| crystal | symmetry | system | method | result | measured |
|---|---|---|---|---|---|
| Ho(TeO3)Cl | Pnma | - | r2SCAN+rVV10 | density 5.54 g/cm³; energy above competing phases -8 meV/atom | - |
| Y5UN6 | C2/m | - | r²SCAN | density 7.30 g/cm³; energy above competing phases -11 meV/atom; cohesive energy 6.48 eV/atom; states at Fermi level 0.33 per eV per atom | - |
| Sr3InO | Pm-3m | - | r²SCAN | density 4.64 g/cm³; energy above competing phases -11 meV/atom; cohesive energy 3.59 eV/atom; states at Fermi level 0.53 per eV per atom | - |
| IrSbSe4 | C2/m | - | r²SCAN | density 6.85 g/cm³; energy above competing phases -36 meV/atom; cohesive energy 3.67 eV/atom | - |
| In2TeO6 | P321 | - | r²SCAN | density 6.76 g/cm³; energy above competing phases -96 meV/atom; cohesive energy 4.26 eV/atom | - |
| SrPd3In2 | P6/mmm | - | r²SCAN | density 8.33 g/cm³; energy above competing phases 20 meV/atom; cohesive energy 3.85 eV/atom; states at Fermi level 0.22 per eV per atom | - |
| ordered Rb1.5K0.5TeO3 | P-3m1 | - | r²SCAN | density 4.00 g/cm³; energy above competing phases 2 meV/atom; cohesive energy 3.67 eV/atom | - |
| Ba4Ni2Zn | P-3m1 | - | PBEsol | density 4.85 g/cm³; energy above competing phases 1 meV/atom; states at Fermi level 1.08 per eV per atom | - |
| WCd7Zn8Sn16Sb32 | P-4 | - | r2SCAN+rVV10 | density 5.81 g/cm³; energy above competing phases 57 meV/atom; cohesive energy 2.76 eV/atom | - |
| LaSnO | P4/nmm | - | rev-vdW-DF2 | density 6.54 g/cm³; energy above competing phases -32 meV/atom; states at Fermi level 0.23 per eV per atom | - |
| huebnerite manganese(II) tungstate | - | - | r2SCAN+rVV10 | density 7.43 g/cm³; energy above competing phases -101 meV/atom; cohesive energy 6.20 eV/atom | density 7.1 g/cm³ (huebnerite) |
| K3GaS3 | P2_1/c | - | r²SCAN | density 2.41 g/cm³; energy above competing phases -22 meV/atom; cohesive energy 3.36 eV/atom | - |
| SrTiSi2O7 | P2_1/c | - | r2SCAN+rVV10 | density 3.76 g/cm³; energy above competing phases 13 meV/atom; cohesive energy 6.58 eV/atom | - |
| NeY16Hf4N20 | P-4 | non-spin-polarized | r²SCAN | density 7.11 g/cm³; cohesive energy 6.38 eV/atom; states at Fermi level 0.153 per eV per atom | - |
| Er5Sc2Pd2Sn2 | Imm2 | non-spin-polarized | r²SCAN | density 8.22 g/cm³; states at Fermi level 0.839 per eV per atom | - |
| Zn2BeSe3 | I-4m2 | - | r2SCAN+rVV10 | density 5.07 g/cm³; energy above competing phases 24 meV/atom; cohesive energy 3.40 eV/atom | - |
| BaBiO2Cl | Cmcm | - | r2SCAN+rVV10 | density 6.39 g/cm³; energy above competing phases -62 meV/atom; cohesive energy 4.66 eV/atom | - |
| Hf5N4 | R-3m | - | r²SCAN | density 13.64 g/cm³; energy above competing phases 64 meV/atom; cohesive energy 7.41 eV/atom; states at Fermi level 0.46 per eV per atom | - |
| NaCl-type scandium monoselenide | - | - | r2SCAN+rVV10 | density 5.11 g/cm³; energy above competing phases 33 meV/atom; cohesive energy 5.29 eV/atom; states at Fermi level 0.59 per eV per atom | - |
| Ba4NiRe2O12 | R3m | - | r²SCAN | density 7.23 g/cm³; energy above competing phases 14 meV/atom; cohesive energy 5.71 eV/atom | - |
| Y4O4S3 | Amm2 | - | r²SCAN | density 4.60 g/cm³; energy above competing phases 28 meV/atom; cohesive energy 6.49 eV/atom | - |
| TlCuHfSe3 | Cmcm | - | r²SCAN | density 7.91 g/cm³; energy above competing phases -12 meV/atom; cohesive energy 4.32 eV/atom | - |
| LiPd6Pb | P6_3/mmc | - | r²SCAN | density 11.21 g/cm³; energy above competing phases 58 meV/atom; cohesive energy 3.87 eV/atom; states at Fermi level 0.87 per eV per atom | - |
| Sb3TeSe2 | P-3m1 | - | r2SCAN+D4 | density 6.06 g/cm³; energy above competing phases 13 meV/atom; states at Fermi level 0.02 per eV per atom | - |